Compound	System	Theory	Remark	Minimum Si-Mo distance between adsorbate Si and surface Mo [Å]	Minimum Cl-Mo distance between adsorbate Cl and surface Mo [Å]	Maximum change in Si–Cl bond length upon adsorption [Å]
SiCl2 on clean Mo(110)	coverage 0.89 per nm², intact	r²SCAN+rVV10	at best metastable, as a reacted form is lower in r2SCAN+rVV10	2.40	2.62	0.156